FeNiAl2 (P4/mmm)
functional: EAM (force field)
elastic constant C44: 65.63 GPa
Poisson's ratio (Hill average): 0.329
longitudinal speed of sound in a polycrystal: 5.081 km/s
transverse speed of sound in a polycrystal: 2.563 km/s
elastic Debye temperature: 360.8 K

Li3BiO4 (I-42m)
functional: DD-r2SCANH
calculated smallest direct gap: 3.870 eV

TlNbOBr4 (C2), under biaxial strain of +1.6% in the (010) plane
functional: r2SCAN+rVV10
hole mass (harmonic mean over directions): 0.599 m_e
energy relative to the unstrained cell: 1.436 meV/atom
mean in-plane stress, positive in tension: 0.593 GPa

Ag2HgBr2I2 (P1)
functional: PBEsol
bulk modulus: 14 GPa

C2H6N4Se2 (P21/c), at 1.5 GPa
functional: rVV10
lowest optical phonon at the zone centre (negative if imaginary): 59.37 cm⁻¹

ScRh4Al3 (Pmmm)
functional: PBEsol
formation energy: -1.1 eV/atom

Li2VF6 (P-31m)
functional: BLYP
magnetic moment: 0.1 μB/atom

Cs2HfF4Br2 (C2/m), under biaxial strain of +3% in the (001) plane
functional: PBEsol
volume: 29 Å³/atom